DFT results

[optB88-vdW//rev-vdW-DF2] the reaction CH3NH* → CH3* + NH* on Si-terminated TiSi(210) (axes b < c < a) (remark: the same calculation in rev-vdW-DF2 missed its lab check): energy barrier for the surface reaction from the adsorbed initial state = 1.35 eV
[LC-ωPBE-D3(BJ)/SMD//B3LYP-D4] aqueous Si-Sn scission with HF2⁻ as the etching species (SiH2(OH)-SnH3 cluster for SiGeSn), adduct-free direct pathway, 1 M etchant, 3 added explicit waters (remark: this method missed its lab check; in ωB97M-V/SMD it lies below a neighboring minimum, so is no barrier from that side): ΔG(TS3, H transfer) vs. separated reactants at 25 °C = 13.8 kJ mol⁻¹